First-principles data

Q: What does RPBE//rev-vdW-DF2 give for CO2 adspecies on the Al termination of NiAl(100) (remark: the same calculation in rev-vdW-DF2 missed its lab check on binding energies)?
A: The harmonic-oscillator adsorption free energy at 10 Pa, 200 °C is -0.12 eV, the harmonic-oscillator adsorption free energy at 10 Pa, 300 °C is 0.13 eV and the harmonic-oscillator adsorption free energy at 10 Pa, 400 °C is 0.38 eV.

Task: estimate the optB88-vdW//rev-vdW-DF2 result for CH3 on Al-terminated D0₂₃-ZrAl3(110) (remark: the same calculation in rev-vdW-DF2 missed its lab check on binding energies).
Answer: harmonic-oscillator adsorption free energy at 10 Pa, 200 °C -1.03 eV, harmonic-oscillator adsorption free energy at 10 Pa, 300 °C -0.81 eV and harmonic-oscillator adsorption free energy at 10 Pa, 400 °C -0.59 eV

Task: estimate the rev-vdW-DF2 result for CH3I adsorbed on Si-terminated ZrSi2(021) (axes c < a < b) (remark: this method missed its lab check on binding energies).
Answer: harmonic-oscillator adsorption free energy at 10 Pa, 200 °C 0.40 eV, harmonic-oscillator adsorption free energy at 10 Pa, 300 °C 0.62 eV and harmonic-oscillator adsorption free energy at 10 Pa, 400 °C 0.84 eV

Task: estimate the RPBE//rev-vdW-DF2 result for Hacac adsorbed on Al-terminated Ni2Al3(10-11) (Hacac: acetylacetone (enol)) (remark: the same calculation in rev-vdW-DF2 missed its lab check on binding energies).
Answer: harmonic-oscillator adsorption free energy at 10 Pa, 200 °C 0.04 eV, harmonic-oscillator adsorption free energy at 10 Pa, 300 °C 0.35 eV and harmonic-oscillator adsorption free energy at 10 Pa, 400 °C 0.66 eV

Q: What does rev-vdW-DF2 give for PH3 adsorbed on Si-terminated hexagonal MoSi2(10-11) (remark: this method missed its lab check on binding energies)?
A: The harmonic-oscillator adsorption free energy at 10 Pa, 200 °C is 0.24 eV, the harmonic-oscillator adsorption free energy at 10 Pa, 300 °C is 0.49 eV and the harmonic-oscillator adsorption free energy at 10 Pa, 400 °C is 0.73 eV.

Task: estimate the rev-vdW-DF2 result for SiHCl3* on Rh(100) (remark: this method missed its lab check on binding energies; some starts fell apart, so it may be short-lived).
Answer: harmonic-oscillator adsorption free energy at 10 Pa, 200 °C 0.57 eV, harmonic-oscillator adsorption free energy at 10 Pa, 300 °C 0.81 eV and harmonic-oscillator adsorption free energy at 10 Pa, 400 °C 1.04 eV

Task: estimate the r2SCAN+rVV10//rev-vdW-DF2 result for CH3N(CH3)CH2CHCH2 adsorbed on the Al/Cu-terminated (101) surface of θ-CuAl2 (remark: the same calculation in rev-vdW-DF2 missed its lab check on binding energies).
Answer: harmonic-oscillator adsorption free energy at 10 Pa, 200 °C -0.41 eV, harmonic-oscillator adsorption free energy at 10 Pa, 300 °C -0.11 eV and harmonic-oscillator adsorption free energy at 10 Pa, 400 °C 0.19 eV

Q: What does r2SCAN+rVV10//rev-vdW-DF2 give for Hf(N(CH3)2)3Cp adsorbed on Si-terminated HfSi(210) (axes b < c < a) (remark: the same calculation in rev-vdW-DF2 missed its lab check on binding energies)?
A: The harmonic-oscillator adsorption free energy at 10 Pa, 200 °C is -0.12 eV, the harmonic-oscillator adsorption free energy at 10 Pa, 300 °C is 0.22 eV and the harmonic-oscillator adsorption free energy at 10 Pa, 400 °C is 0.55 eV.

Q: What does r2SCAN+rVV10//rev-vdW-DF2 give for SiCl2I2 adsorbed on Si-terminated Mo5Si3(110) (remark: the same calculation in rev-vdW-DF2 missed its lab check on binding energies)?
A: The harmonic-oscillator adsorption free energy at 10 Pa, 200 °C is 0.56 eV, the harmonic-oscillator adsorption free energy at 10 Pa, 300 °C is 0.82 eV and the harmonic-oscillator adsorption free energy at 10 Pa, 400 °C is 1.08 eV.

Task: estimate the rev-vdW-DF2 result for CH3CHCH2 adsorbed on Al/Cu-terminated η2-CuAl(001) (axes b < c < a) (remark: this method missed its lab check on binding energies).
Answer: harmonic-oscillator adsorption free energy at 10 Pa, 200 °C 0.04 eV, harmonic-oscillator adsorption free energy at 10 Pa, 300 °C 0.31 eV and harmonic-oscillator adsorption free energy at 10 Pa, 400 °C 0.58 eV

Q: What does r2SCAN+rVV10//rev-vdW-DF2 give for AlCl3 adsorbed on Al/Ru-terminated RuAl(110) (remark: the same calculation in rev-vdW-DF2 missed its lab check on binding energies; the slab's lower magnetic state isn't used)?
A: The harmonic-oscillator adsorption free energy at 10 Pa, 200 °C is -1.35 eV, the harmonic-oscillator adsorption free energy at 10 Pa, 300 °C is -1.10 eV and the harmonic-oscillator adsorption free energy at 10 Pa, 400 °C is -0.86 eV.

Q: What does r2SCAN+rVV10//rev-vdW-DF2 give for CHCCCH* on Ir(100) (remark: the same calculation in rev-vdW-DF2 missed its lab check on binding energies)?
A: The harmonic-oscillator adsorption free energy at 10 Pa, 200 °C is -4.33 eV, the harmonic-oscillator adsorption free energy at 10 Pa, 300 °C is -4.04 eV and the harmonic-oscillator adsorption free energy at 10 Pa, 400 °C is -3.75 eV.

Task: estimate the rev-vdW-DF2 result for ZnF2 adsorbed on Pt(111) (remark: this method missed its lab check on binding energies).
Answer: harmonic-oscillator adsorption free energy at 10 Pa, 200 °C -0.01 eV, harmonic-oscillator adsorption free energy at 10 Pa, 300 °C 0.21 eV and harmonic-oscillator adsorption free energy at 10 Pa, 400 °C 0.42 eV

Q: What does r2SCAN+rVV10//rev-vdW-DF2 give for Ru(chd)(CO)3 adsorbed on Ru(10-15) (chd: 1,3-cyclohexadiene) (remark: the same calculation in rev-vdW-DF2 missed its lab check on binding energies; some starts fell apart, so it may be short-lived)?
A: The harmonic-oscillator adsorption free energy at 10 Pa, 200 °C is -3.59 eV, the harmonic-oscillator adsorption free energy at 10 Pa, 300 °C is -3.27 eV and the harmonic-oscillator adsorption free energy at 10 Pa, 400 °C is -2.96 eV.